First-principles data

PbScAlSnO6 in R3, No. 146
functional: HSE06
remark: doubtful: it includes the strain energy of another functional's geometry
energy of mixing from PbAl2SnO6 and PbSc2SnO6 in the R3 structure: -11.14 meV/atom